formula & symmetry & theory & result \\
\hline
Hg2SiTe4 & I-4 & HSE06 & computed E$_{gap}$ 1.26 eV \\
GaCo$_{4}$Fe$_{5}$ & P6$_{3}$/mmc, no. 194 & r2SCAN & average volume per atom 11.7 Å^3/atom \\